DFT results

Within r²SCAN+rVV10, a top Y atom (originally bonded to 5 O) carrying 2 hfac (the surface has 2 H on its O atoms) on bare bixbyite Y2O3(111) (1.94 nm² cell) (remark: a state may be metastable) is found to have a Bader charge of the Y atom of 2.24 e, a total Bader charge of the ligands of -1.86 e, an outward displacement of the Y atom of 0.10 Å, a length of the Y atom's shortest bond to the surface of 2.19 Å and a number of the Y atom's remaining bonds to the surface of 5.